First-principles data

| Crystal | Space group | Functional | Remark | Result | experiment |
|---|---|---|---|---|---|
| Ga3Al5 | Cmmm | r²SCAN | - | average volume per atom 16.4 A^3/atom | - |
| ordered RbTa₀.₅Nb₀.₅N₂ | I4̄ | r²SCAN+rVV10 | - | E_form -1.08 eV per atom | - |
| SbBr₃ | R3 | r²SCAN+D3 | - | calculated energy band gap 2.78 eV | - |
| Dy₂Cu₂As | P6₃/mmc | PET-OMat, Reuss's bound at 300 K, on a structure that the potential relaxed and DFT didn't | - | Reuss bulk modulus at 300 K from a machine-learning interatomic potential 74.8 GPa | - |
| Br4Cl3F | Amm2 | an independent-particle absorption spectrum (r²SCAN+rVV10, shifted to HSE06's gap) | - | birefringence at 589 nm 1.379; real refractive index (589 nm) 2.38; calculated blueshift of the optical absorption onset from the electronic band gap 0.18 eV | - |
| NaOsO₂Cl₂ | Amm2 | r²SCAN | the magnetic order is undecided | net magnetic moment μ 0.03 μB per atom | - |
| LuCuTeSe | P3m1 | r²SCAN, of the electrons alone | - | refractive index (RI) 3.057; optical birefringence 0.190 | - |
| YSeF | P6̄m2 | HSE06 | - | calculated energy band gap 2.30 eV | - |
| CsAs₄O₆Cl | P6/mmm | r²SCAN+rVV10 | - | E_form -1.49 eV per atom | - |
| B1 LaN | - | r²SCAN+rVV10 | - | E_form -1.58 eV per atom | formation enthalpy -1.57 eV/atom (298 K) |
| CaPtSi₃ | I4mm | r²SCAN | - | net magnetic moment μ 0.00 μB per atom | - |
| Al₄Si₄C₇ | R3̄m | r²SCAN+rVV10 | - | density 3.11 g cm⁻³; decomposition energy (negative if stable) 75 meV atom⁻¹; E_coh per atom 6.08 eV per atom | - |
| LiMoIr₆ | Pmm2 | r²SCAN | - | net magnetic moment μ 0.00 μB per atom | - |
| Li₃VS₄ | P4̄3m | HSE06 | - | calculated lowest direct bandgap 3.26 eV | - |
| Li₂CaAu₄ | I4/mmm | PBEsol | - | 300 K nanowire resistivity for a square cross section 8 nm on a side 25.9 micro-ohm cm | - |
| Li3MgPt2Ge2 | R3m | r²SCAN | - | modulus of volume elasticity 99 GPa; shear modulus G 41 GPa; Young's modulus 108 GPa | - |